triclinic La5YNi4Au4 [P-1, No. 2] by r²SCAN => mean distance from Y to its 8 nearest neighbours 3.114 Å
SrY2F8 [C2/m] by HSE06 => mean distance from Y to its 8 nearest neighbours 2.266 Å
Ce2YCd9 [Immm] by PBEsol => mean distance from Y to its 8 nearest neighbours 3.046 Å
LaY5Ni4Au4 [P1] by r²SCAN => mean distance from Y to its 8 nearest neighbours 3.015 Å